First-principles data

- Mn2Pd in Cmcm: r2SCAN+rVV10 density 8.18 g/cm³, cohesive energy 4.13 eV/atom, states at Fermi level 0.639 per eV per atom
- HfMnNiZn2Ge4 in Amm2, No. 38: DFT-r2SCAN density 7.34 g/cm³, energy above competing phases 57 meV/atom, cohesive energy 3.89 eV/atom, states at Fermi level 0.16 per eV per atom
- BaV2Sb2 in P2_1/m, No. 11: DFT-r2SCAN density 5.80 g/cm³, energy above competing phases 66 meV/atom, cohesive energy 3.89 eV/atom, states at Fermi level 0.46 per eV per atom
- Fe3SeS2 in P-62m, No. 189: DFT-r2SCAN density 5.41 g/cm³, energy above competing phases 81 meV/atom, cohesive energy 4.16 eV/atom
- Al2MoO6 in P2_1/c, No. 14: DFT-r2SCAN density 4.46 g/cm³, energy above competing phases 56 meV/atom, cohesive energy 6.04 eV/atom
- Ta2MoS8 in Pban, No. 50: rev-vdW-DF2 density 4.46 g/cm³, energy above competing phases 219 meV/atom
- Ti2Zn3Si in P4/mmm, No. 123: DFT-r2SCAN density 6.09 g/cm³, energy above competing phases 90 meV/atom, cohesive energy 3.42 eV/atom, states at Fermi level 0.52 per eV per atom
- NiInGe in Cmce, No. 64: DFT-r2SCAN density 8.05 g/cm³, energy above competing phases 36 meV/atom, cohesive energy 3.80 eV/atom, states at Fermi level 0.33 per eV per atom
- Ta2B in I4/mcm, No. 140, spin-unpolarized: DFT-r2SCAN density 15.20 g/cm³, cohesive energy 7.95 eV/atom, states at Fermi level 0.439 per eV per atom; vs experiment: Ta2B (C16, tetragonal, I4/mcm): density = 15.18 g/cm³ (calculated from the unit cell)
- Ba2MoN2 in P6_3/m, No. 176: r2SCAN+rVV10 density 5.86 g/cm³, energy above competing phases 124 meV/atom, cohesive energy 4.79 eV/atom, states at Fermi level 0.39 per eV per atom
- Mn9C2N4 in P42/mnm: r2SCAN+rVV10 density 6.26 g/cm³, energy above competing phases 76 meV/atom, cohesive energy 4.77 eV/atom, states at Fermi level 0.28 per eV per atom
- Mg3Ga2O4 in P-3m1, No. 164: DFT-r2SCAN density 4.59 g/cm³, energy above competing phases 64 meV/atom, cohesive energy 4.78 eV/atom, states at Fermi level 0.06 per eV per atom